First-principles data

La$_{4}$IrPtAg$_{2}$ (space group P2/m) was studied in DFT (r2SCAN), where its ε$_{1}$ at 633 nm equals -11 and its imaginary dielectric function ε$_{2}$(633 nm) equals 11.
Within r2SCAN+rVV10, LaC (space group C2/m) is found to have an ε$_{1}$ at 633 nm of -3.3 and an imaginary dielectric function ε$_{2}$(633 nm) of 7.8.
Y$_{3}$NiIn$_{2}$Ga$_{3}$ (space group P-62m) was studied in DFT (r2SCAN), where its ε$_{1}$ at 633 nm equals 3.4 and its imaginary dielectric function ε$_{2}$(633 nm) equals 19.
Eu$_{2}$Pt$_{3}$Si$_{5}$ (space group Ibam) was studied in DFT (r2SCAN), where its ε$_{1}$ at 633 nm equals -0.16 and its imaginary dielectric function ε$_{2}$(633 nm) equals 13.
Within DFT (r2SCAN), Ca$_{3}$Ni$_{4}$Zn$_{2}$ (space group C2/m) is found to have an ε$_{1}$ at 633 nm of -5.2 and an imaginary dielectric function ε$_{2}$(633 nm) of 14.
YRhSn (space group Pnma) was studied in DFT (r2SCAN), where its ε$_{1}$ at 633 nm equals 5.7 and its imaginary dielectric function ε$_{2}$(633 nm) equals 13.
Within DFT (r2SCAN), Sr$_{2}$PtCu$_{3}$Sb$_{4}$ (space group P-4m2) is found to have an ε$_{1}$ at 633 nm of 1.2 and an imaginary dielectric function ε$_{2}$(633 nm) of 7.4.
HfZrSn$_{4}$ (space group Amm2) was studied in DFT (r2SCAN), where its ε$_{1}$ at 633 nm equals 5.9 and its imaginary dielectric function ε$_{2}$(633 nm) equals 27.
TaFeIrAl (space group F-43m) was studied in DFT (r2SCAN), where its ε$_{1}$ at 633 nm equals 14 and its imaginary dielectric function ε$_{2}$(633 nm) equals 17.
Within DFT (r2SCAN), CoAuTe$_{2}$ (space group R-3m) is found to have an ε$_{1}$ at 633 nm of 12 and an imaginary dielectric function ε$_{2}$(633 nm) of 15.
La2AuGe3 (space group Fmmm) was studied in DFT (r2SCAN), where its ε$_{1}$ at 633 nm equals 1.7 and its imaginary dielectric function ε$_{2}$(633 nm) equals 19.
Within DFT (r2SCAN), HoRhGe (space group Pnma) is found to have an ε$_{1}$ at 633 nm of 5.8 and an imaginary dielectric function ε$_{2}$(633 nm) of 13.